{"compound": "SbSiTe3", "space_group": "R-3", "method": "r2SCAN", "calculated density [g/cm³]": 5.18, "energy above the convex hull of competing phases [meV atom⁻¹]": -22, "cohesion energy [eV per atom]": 2.95}
{"compound": "InGaSeS2", "space_group": "Cmc21", "method": "r²SCAN+rVV10", "calculated density [g/cm³]": 4.66, "energy above the convex hull of competing phases [meV atom⁻¹]": -7, "cohesion energy [eV per atom]": 3.68}
{"compound": "Ir2GaB2", "space_group": "Cmmm", "system": "non-spin-polarized", "method": "r2SCAN", "calculated density [g/cm³]": 13.95, "cohesion energy [eV per atom]": 5.79, "density of states at the Fermi level [per eV per atom]": 0.286}
{"compound": "Ti8O13", "space_group": "C2/m", "method": "r2SCAN", "calculated density [g/cm³]": 4.32, "energy above the convex hull of competing phases [meV atom⁻¹]": 6, "cohesion energy [eV per atom]": 6.75, "density of states at the Fermi level [per eV per atom]": 0.26}
{"compound": "Ti2MoTl", "space_group": "P4/mmm", "method": "LDA", "calculated density [g/cm³]": 9.85, "energy above the convex hull of competing phases [meV atom⁻¹]": -51, "density of states at the Fermi level [per eV per atom]": 0.84}
{"compound": "barium hexafluorophosphate (Ba(PF6)2)", "space_group": "P-4m2", "method": "r²SCAN+rVV10", "calculated density [g/cm³]": 3.21, "energy above the convex hull of competing phases [meV atom⁻¹]": 17, "cohesion energy [eV per atom]": 4.49}
{"compound": "ZnAlSbTe", "space_group": "P3m1", "method": "r²SCAN+rVV10", "calculated density [g/cm³]": 4.94, "energy above the convex hull of competing phases [meV atom⁻¹]": 13, "cohesion energy [eV per atom]": 3.06}
{"compound": "MnOs", "space_group": "Pm-3m", "method": "r2SCAN", "calculated density [g/cm³]": 15.13, "energy above the convex hull of competing phases [meV atom⁻¹]": 56, "cohesion energy [eV per atom]": 5.73, "density of states at the Fermi level [per eV per atom]": 0.43}
{"compound": "SrYSi4N7", "space_group": "P63mc", "method": "r2SCAN", "calculated density [g/cm³]": 4.18, "energy above the convex hull of competing phases [meV atom⁻¹]": -3, "cohesion energy [eV per atom]": 5.94}
{"compound": "SrSi7P10", "space_group": "P1", "method": "r2SCAN", "calculated density [g/cm³]": 2.69, "energy above the convex hull of competing phases [meV atom⁻¹]": -5, "cohesion energy [eV per atom]": 4.13}
{"compound": "Sr2CoN2", "space_group": "I4/mmm", "method": "r2SCAN", "calculated density [g/cm³]": 4.70, "energy above the convex hull of competing phases [meV atom⁻¹]": -3, "cohesion energy [eV per atom]": 4.26}
{"compound": "Ra2GeS4", "space_group": "Pnma", "method": "r²SCAN+rVV10", "calculated density [g/cm³]": 5.49, "energy above the convex hull of competing phases [meV atom⁻¹]": -30, "cohesion energy [eV per atom]": 4.50}
{"compound": "Fe6CoSi", "space_group": "R-3m", "method": "r2SCAN", "calculated density [g/cm³]": 7.64, "energy above the convex hull of competing phases [meV atom⁻¹]": 22, "cohesion energy [eV per atom]": 4.83, "density of states at the Fermi level [per eV per atom]": 0.48}
{"compound": "KYTe2", "space_group": "R-3m", "method": "r²SCAN+rVV10", "calculated density [g/cm³]": 4.55, "energy above the convex hull of competing phases [meV atom⁻¹]": -161, "cohesion energy [eV per atom]": 4.23}
{"compound": "Mn6FeGaN2", "space_group": "Fm-3m", "method": "r2SCAN", "calculated density [g/cm³]": 6.63, "energy above the convex hull of competing phases [meV atom⁻¹]": 38, "cohesion energy [eV per atom]": 3.97, "density of states at the Fermi level [per eV per atom]": 0.42}
{"compound": "layered perovskite Sr2MoO4", "method": "r2SCAN", "calculated density [g/cm³]": 5.61, "energy above the convex hull of competing phases [meV atom⁻¹]": -7, "cohesion energy [eV per atom]": 5.69, "density of states at the Fermi level [per eV per atom]": 0.14}